When BaTiO3 [Amm2] (+3% biaxial strain in the (001) plane) is calculated with DFT (PBEsol), the longest distance from Ba to its first shell of neighbours is 2.913 Å and the strain normal to the (001) plane is -1.313 %. We ran DFT (r2SCAN) on Ba2ZrTiO6 [Pmm2] (+1.5% uniaxial strain along [001]) and found that its longest distance from Ba to its first shell of neighbours is 3.040 Å and its mean transverse strain is -0.315 %. When orthorhombic ordered Ba0.5Sr0.5TiO3 [Amm2] is calculated with DFT (PBE), the longest distance from Ba to its first shell of neighbours is 2.950 Å.